[DFT (r2SCAN)] Pd₂Al₃ (P3̄m1, #164), free-standing (101̄0) nanofilm (thickness 0.44 nm), 4 atomic layers, Al-terminated on both sides, T = 300 K, transport along [0001] (remark: not checked against measurements; very sensitive to the Fermi level): ballistic conductance per width (Fermi level shifted by -0.2 eV) = 0.928 G₀/nm, ballistic conductance per width (Fermi level shifted by -0.1 eV) = 0.698 G₀/nm, ballistic conductance per width (Fermi level shifted by +0.1 eV) = 1.63 G₀/nm, ballistic conductance per width (Fermi level shifted by +0.2 eV) = 1.78 G₀/nm
[RPBE on rescaled r2SCAN geometries] OsAl (Pm3̄m, #221), free-standing (110) nanofilm (thickness 0.21 nm), 1-atomic-layer slab, [11̄0] transport direction, 300 K (remark: not checked against measurements; the relaxation wasn't fully converged): ballistic conductance per width = 4.59 G₀/nm, ballistic conductance per cross-sectional area = 1.66 ×10¹⁵ S/m², ratio to the bulk's ballistic conductance per area = 1.24, ratio to the bulk's conductivity (at the same constant relaxation time) = 1.52, share of the ballistic conductance in the majority spin channel = 43 %
[PBEsol on rescaled r2SCAN geometries] zirconium mononitride (Fm3̄m, #225), free-standing (100) nanofilm (thickness 2.29 nm), at 300 K, for charge transport in the [001] direction in a slab of 10 atomic planes (remark: not checked against measurements): ballistic conductance per width = 29.1 G₀/nm, ballistic conductance per cross-sectional area = 0.991 ×10¹⁵ S/m², ratio to the bulk's ballistic conductance per area = 0.937, ratio to the bulk's conductivity (at the same constant relaxation time) = 0.843
[RPBE on rescaled r2SCAN geometries] titanium disilicide (Fddd, #70), free-standing (010) nanofilm (thickness 1.24 nm), a the smallest lattice constant and c the largest, thickness 18 atomic layers, Si outermost on each face with the cut 0.72 Å above the next Ti layer, ordered one-sided adsorption of 4.9 H atoms per square nanometer on top, conduction parallel to [101̄] at 300 K (remark: not checked against measurements): ballistic conductance per width = 6.20 G₀/nm, ballistic conductance per cross-sectional area = 0.385 ×10¹⁵ S/m², ratio to the bulk's ballistic conductance per area = 0.669, ratio to the bulk's conductivity (at the same constant relaxation time) = 0.411, ratio to the clean film's ballistic conductance (along the same crystal direction) = 0.843
[RPBE on rescaled PBEsol geometries] cobalt metal (P6₃/mmc, #194), free-standing (0001) nanofilm (thickness 2.38 nm), at 300 K, for charge transport in the [11̄00] direction in a slab of 12 atomic planes (remark: not checked against measurements): ballistic conductance per width = 33.2 G₀/nm, ballistic conductance per cross-sectional area = 1.06 ×10¹⁵ S/m², ratio to the bulk's ballistic conductance per area = 1.02, ratio to the bulk's conductivity (at the same constant relaxation time) = 1.03, share of the ballistic conductance in the majority spin channel = 44 %
[RPBE on rescaled r2SCAN geometries] NbP (I41md), free-standing 0.66 nm thick (112) film, 6 atomic layers, unlike faces with the top one Nb-terminated, with 3.4 H atoms/nm² adsorbed in an ordered layer on the top face, 300 K, current along [1-10] (remark: not checked against measurements): ballistic conductance per width (Fermi level shifted by -0.2 eV) = 1.58 G₀/nm, ballistic conductance per width (Fermi level shifted by -0.1 eV) = 1.90 G₀/nm, ballistic conductance per width (Fermi level shifted by +0.1 eV) = 3.74 G₀/nm, ballistic conductance per width (Fermi level shifted by +0.2 eV) = 3.68 G₀/nm
[RPBE on rescaled r2SCAN geometries] CoSi (P213), free-standing 0.76 nm thick (111) film, 12 atomic layers, unlike faces with the top one Co-terminated and cut 0.71 Å above the next Si layer, with 3 Cl atoms/nm² adsorbed in an ordered layer on the top face, 300 K, current along [1-21] (remark: not checked against measurements; functionals differ widely on its moments): ballistic conductance per width = 2.49 G₀/nm, ballistic conductance per cross-sectional area = 0.250 ×10¹⁵ S/m², ratio to the bulk's ballistic conductance per area = 3.28, ratio to the bulk's conductivity (at the same constant relaxation time) = 2.42, share of the ballistic conductance in the majority spin channel = 47 %, ratio to the clean film's ballistic conductance (along the same crystal direction) = 0.939
[PBEsol + non-self-consistent spin-orbit coupling on rescaled r2SCAN geometries] niobium disilicide (P6₂22, #180), free-standing (0001) nanofilm (thickness 1.76 nm), at 300 K, for charge transport in the [101̄0] direction in a slab of 8 atomic planes (remark: not checked against measurements): ballistic conductance per width (Fermi level shifted by -0.2 eV) = 8.68 G₀/nm, ballistic conductance per width (Fermi level shifted by -0.1 eV) = 8.69 G₀/nm, ballistic conductance per width (Fermi level shifted by +0.1 eV) = 9.04 G₀/nm, ballistic conductance per width (Fermi level shifted by +0.2 eV) = 8.93 G₀/nm
[DFT (r2SCAN)] Ru2Al3 (I4/mmm), free-standing 0.36 nm thick (101) film, 6 atomic layers, both faces Al-terminated and cut 0.58 Å above the next Al layer, 300 K, current along [010] (remark: not checked against measurements; partly reconstructed from the ideal cut): ballistic conductance per width (Fermi level shifted by -0.2 eV) = 3.50 G₀/nm, ballistic conductance per width (Fermi level shifted by -0.1 eV) = 3.29 G₀/nm, ballistic conductance per width (Fermi level shifted by +0.1 eV) = 2.74 G₀/nm, ballistic conductance per width (Fermi level shifted by +0.2 eV) = 2.69 G₀/nm
[DFT (r2SCAN)] platinum dialuminide (Fm3̄m, #225), free-standing (110) nanofilm (thickness 0.63 nm), at 300 K, for charge transport in the [001] direction in a slab of 3 atomic planes (remark: not checked against measurements): ballistic conductance per width = 7.28 G₀/nm, ballistic conductance per cross-sectional area = 0.902 ×10¹⁵ S/m², ratio to the bulk's ballistic conductance per area = 0.979, ratio to the bulk's conductivity (at the same constant relaxation time) = 0.687
[RPBE on rescaled r2SCAN geometries] AuAl2 (Fm-3m), free-standing 2.9 nm thick (100) film, 19 atomic layers, both faces Al-terminated, 300 K, current along [001] (remark: not checked against measurements): ballistic conductance per width = 28.5 G₀/nm, ballistic conductance per cross-sectional area = 0.750 ×10¹⁵ S/m², ratio to the bulk's ballistic conductance per area = 1.03, ratio to the bulk's conductivity (at the same constant relaxation time) = 0.869
[DFT (r2SCAN)] tungsten silicide (I4/mmm, #139), free-standing (110) nanofilm (thickness 1.14 nm), slab of 5 atomic layers, ordered Cl adlayer (5.6 atoms/nm²) on the top surface, 300 K, transport along [11̄1̄] (remark: not checked against measurements): ballistic conductance per width (Fermi level shifted by -0.2 eV) = 5.72 G₀/nm, ballistic conductance per width (Fermi level shifted by -0.1 eV) = 6.41 G₀/nm, ballistic conductance per width (Fermi level shifted by +0.1 eV) = 5.60 G₀/nm, ballistic conductance per width (Fermi level shifted by +0.2 eV) = 4.98 G₀/nm
[PBEsol + non-self-consistent spin-orbit coupling on rescaled r2SCAN geometries] Al3Hf (I4/mmm), free-standing 2.88 nm thick (001) film, D022 structure, 13 atomic layers, both faces Al-terminated, 300 K, current along [010] (remark: not checked against measurements): ballistic conductance per width = 15.2 G₀/nm, ballistic conductance per cross-sectional area = 0.411 ×10¹⁵ S/m², ratio to the bulk's ballistic conductance per area = 0.801, ratio to the bulk's conductivity (at the same constant relaxation time) = 0.633
[PBEsol on rescaled r2SCAN geometries] molybdenum (Im3̄m, #229), free-standing (111) nanofilm (thickness 1.18 nm), slab of 13 atomic layers, ordered H adlayer (5.8 atoms/nm²) on the top surface, 300 K, transport along [101̄] (remark: not checked against measurements): ballistic conductance per width (Fermi level shifted by -0.2 eV) = 7.31 G₀/nm, ballistic conductance per width (Fermi level shifted by -0.1 eV) = 7.23 G₀/nm, ballistic conductance per width (Fermi level shifted by +0.1 eV) = 7.19 G₀/nm, ballistic conductance per width (Fermi level shifted by +0.2 eV) = 6.50 G₀/nm
[PBEsol on rescaled r2SCAN geometries] zirconium trialuminide (I4/mmm, #139), free-standing (001) nanofilm (thickness 5.38 nm), D0₂₃-type film of 37 atomic planes, Al termination on both sides, surface cut 2.14 Å above the first Al/Zr plane beneath, T = 300 K, I ∥ [110] (remark: not checked against measurements): ballistic conductance per width (Fermi level shifted by -0.2 eV) = 28.1 G₀/nm, ballistic conductance per width (Fermi level shifted by -0.1 eV) = 29.4 G₀/nm, ballistic conductance per width (Fermi level shifted by +0.1 eV) = 31.4 G₀/nm, ballistic conductance per width (Fermi level shifted by +0.2 eV) = 32.4 G₀/nm
[DFT (r2SCAN)] rhenium (P6₃/mmc, #194), free-standing (0001) nanofilm (thickness 0.45 nm), at 300 K, for charge transport in the [112̄0] direction in a slab of 2 atomic planes (remark: not checked against measurements): ballistic conductance per width (Fermi level shifted by -0.2 eV) = 7.12 G₀/nm, ballistic conductance per width (Fermi level shifted by -0.1 eV) = 7.04 G₀/nm, ballistic conductance per width (Fermi level shifted by +0.1 eV) = 8.69 G₀/nm, ballistic conductance per width (Fermi level shifted by +0.2 eV) = 7.90 G₀/nm